Calculated properties

Compound; Case; Theory; Remark; Ea (forward) [eV]; Activation energy for the reverse reaction, Ea,r [eV]; Reaction energy [eV]
O vacancy adjacent to the Si(001)/SiO2 interface in model 2; 1.4 Å into the Si from interface 1, total charge 0, reaction: Si-Si + H2S → Si-SH + H-Si; HISS; "one path at one site in one model; may include a change elsewhere in the stack; not checked against measurements"; 1.35; 1.96; -0.62